Calculated properties

Within LAK on r²SCAN geometries, an O atom (bonded to 1 In, 1 Ga and 2 Zn; 2.75 Å from the defect) at an O vacancy (charge +2; the missing O was bonded to 2 In and 2 Zn; nearest metals Zn at 2.0 Å, In at 2.2 Å, In at 2.5 Å, Zn at 2.6 Å and Ga at 3.1 Å) in amorphous InGaZnO4 (remark: such values missed their lab check; a learned potential made the glass; includes a lasting rearrangement of the glass) is found to have a ¹⁷O C_Q of -2.70 MHz.